{"formula": "adsorbed CH4 on Si-terminated CoSi2(111)", "xc": "detailed balance with unit sticking on r2SCAN+rVV10//rev-vdW-DF2", "remark": "the same calculation in rev-vdW-DF2 missed its lab check on binding energies", "log10 of the desorption rate constant in s⁻¹ (200 °C)": 11.0, "log10 of the desorption rate constant in s⁻¹ (300 °C)": 11.1, "log10 of the desorption rate constant in s⁻¹ (400 °C)": 11.1}
{"formula": "4H-silicon carbide", "sg": "P63mc", "case": "interstitial Ni, 4H polytype, charge +1, spin 1/2, about Cs symmetry, nucleus: C with 4 Si at 1.88 to 1.89 Å, 4.74 Å from the atom with the most spin, mean of 2 alike", "xc": "DD-PBE0 on HSE06 geometries", "isotropic ¹³C hyperfine coupling a [MHz]": 2.94, "axial ¹³C hyperfine coupling b (A∥ = a + 2b) [MHz]": 2.62, "net spin on the atom (in its Voronoi cell) [electrons]": 0.021}
{"formula": "dissociative electron ionisation of an isolated ZrI molecule (products: Zr, I⁺, 2 e⁻)", "xc": "ωB97M-V//ωB97X-D3(BJ)", "remark": "not checked against measurements; includes a large, rough spin-orbit shift; a ground state's spin is unsure; an atom's spin-orbit lowering may be too small", "thermochemical threshold energy at 0 K [eV]": 13.44}
{"formula": "W on free-standing pristine 1L 1H-MoS2 under +2% biaxial strain (tensile)", "xc": "HSE06+rVV10 on r2SCAN+rVV10 geometries", "remark": "the same calculation in r2SCAN+rVV10 missed its lab check; a lower state that displaces an atom of the sheet isn't counted", "binding energy (at its deepest site, against the free atom, positive if bound) [eV]": 4.31}
{"formula": "OH-terminated amorphous HfO2 (6.7 OH nm⁻²)", "case": "reaction O-H* + HfCl4 → O-HfCl3* + HCl at a full inhibitor layer of ethanethiol (bound by EtSH + OH* → C2H5S* + H2O; 3.3 per nm²), less one molecule per cell,, A = 1.19 nm² per cell", "xc": "ωB97M-V//r2SCAN+rVV10", "remark": "not checked against measurements; one patch of a glass that a learned potential made", "transition-state energy (relative to the separated reactants) [eV]": -0.54, "activation barrier (from the adsorbed state) [eV]": 1.80, "shift of the transition-state energy by the inhibitor (inhibited less uninhibited surface, each at its best site) [eV]": 1.06, "reaction energy (from the separated reactants to the separated products) [eV]": -0.53}
{"formula": "aqueous cleavage of the Si-N bond of Si(OPO(OH)2)(OH)2-NHSiH3 (a cluster model of nitride in phosphoric acid) by acid hydrolysis with H3O⁺", "case": "with 3 extra explicit water molecules and 1 M etchant, via an associative route", "xc": "ωB97M-V/C-PCM//B3LYP-D4", "remark": "this method missed its lab check; ωB97M-V's Si-N barriers are far below those from measured etch rates", "Gibbs energy barrier at 25 °C (largest rise from the reactants or any minimum reached first) [kJ/mol]": 26.3, "log10 of the Eyring rate per bond in s⁻¹ (25 °C, 1 mol/L of etchant)": 8.2}
{"formula": "tungstenite (tungsten disulfide)", "sg": "P63/mmc", "case": "As substitutional on W", "xc": "G₀W₀@r2SCAN + r2SCAN+rVV10 relaxation energies", "remark": "not converged with the cell's size; not checked against measurements", "transition level above valence band (0/-1) [eV]": 0.44}
{"formula": "amorphous In-Ga-Zn oxide (In:Ga:Zn = 5:1:3)", "case": "O atom (neighbours In at 2.08 Å (which has 5 O), In at 2.16 Å (6 O), In at 2.19 Å (5 O), In at 2.33 Å (6 O); 2.54 Å from the defect) at an O vacancy (charge 0; the missing O was bonded to 3 In and 1 Zn; nearest metals Zn at 1.6 Å, In at 2.0 Å, In at 2.2 Å, In at 2.4 Å and In at 3.6 Å), 1 eV broadening, energy scale calibrated to ZnO's measured peak", "xc": "LAK with a full core hole on r2SCAN geometries", "remark": "not checked against measurements; a learned potential made the glass; it may ionize in a larger cell", "peak cross-section of the O K-edge absorption (1st of 3 peaks) [Mb]": 0.88, "peak cross-section of the O K-edge absorption (2nd of 3 peaks) [Mb]": 0.68, "peak cross-section of the O K-edge absorption (3rd of 3 peaks) [Mb]": 0.59}
{"formula": "amorphous InGaZnO4 with a low mass density of 4.75 g cm⁻³", "case": "O atom (bonded to 2 Ga and 1 Zn at 1.87 to 1.99 Å), no defects, quench #7", "xc": "DFT (r2SCAN)", "remark": "such values missed their lab check; a learned potential made the glass", "quadrupole coupling C_Q of ¹⁷O [MHz]": 4.76, "field-gradient asymmetry η": 0.15}
{"formula": "isolated system of one neutral technetium atom and one neutral osmium atom", "case": "zero of energy at infinitely separated atoms, lowest electronic state obtained", "xc": "scalar-relativistic LDA", "remark": "not checked against measurements; lacks spin-orbit coupling, which matters here", "interaction energy (1.1 Å apart) [eV]": 132.6, "interaction energy (1.2 Å apart) [eV]": 76.63, "interaction energy (1.3 Å apart) [eV]": 42.27, "interaction energy (1.4 Å apart) [eV]": 21.27, "interaction energy (1.5 Å apart) [eV]": 8.588, "interaction energy (1.6 Å apart) [eV]": 1.112}
{"formula": "gaseous Sc(NH2)", "case": "name: amidoscandium", "xc": "B2GP-PLYP-D3(BJ)//ωB97X-D3(BJ)", "remark": "spin-contaminated", "electronic energy of the triplet relative to the singlet [eV]": 0.36}
{"formula": "V_O defect in amorphous In-Ga oxide, In/Ga = 1/1", "case": "simulation cell of 180 atoms, sample ID 6", "xc": "HSE06 (relaxed in HSE06)", "remark": "a learned potential made the glass; not checked against measurements", "long-range migration barrier from the deepest site (charge +2) [eV]": 1.49}
{"formula": "c-silicon", "case": "As at a substitutional site paired with interstitial N, charge +1, spin 1/2, about C1 symmetry, nucleus: Si with 1 N at 1.74 Å, 2 Si at 2.33 to 2.46 Å and 1 As at 2.40 Å, 2.98 Å from the atom with the most spin", "xc": "DD-PBE0 on HSE06 geometries", "remark": "this charge is never the stable one", "net spin on the atom (in its Voronoi cell) [electrons]": 0.017}
{"formula": "the product complex of the gas-phase abstraction TaBr5 + CH3 → TaBr4 + CH3Br", "case": "doublet", "xc": "r2SCAN-D4//ωB97X-D3(BJ)", "remark": "not checked against measurements; strong spin-orbit coupling is left out", "enthalpy at 298 K relative to the separated reactants [kJ/mol]": -23.2}
{"formula": "SiO2(101) surface (α-cristobalite) bearing 4.9 OH/nm² as single silanols", "case": "reaction O-Hf(NEtMe)3* + N2H4 → O-Hf(NEtMe)2(NHNH2)* + HNEtMe (co-reactant's ligand exchange; following O-H* + Hf(NEtMe)4 → O-Hf(NEtMe)3* + HNEtMe; the grafted Hf is bonded to one O and one OH of the surface), A = 1.63 nm² per surface cell", "xc": "rev-vdW-DF2//r2SCAN+rVV10", "remark": "not checked against measurements; other bonds change too", "reaction energy (from the separated reactants to the separated products) [eV]": -1.24, "reaction energy (from the separated reactants to the adsorbed products, before desorption) [eV]": -1.17}
{"formula": "gaseous PdCpF", "case": "name: (cyclopentadienyl)fluoropalladium", "xc": "ωB97X-D3(BJ)", "remark": "a ground state's spin is unsure", "Hirshfeld charge on the Pd atom [e]": 0.70, "Hirshfeld charge on the cyclopentadienyl ligand [e]": -0.20, "Hirshfeld charge on the F atom [e]": -0.49, "Hirshfeld spin population on the Pd atom": 1.18, "Hirshfeld spin population on the cyclopentadienyl ligand": 0.67, "Hirshfeld spin population on the F atom": 0.14}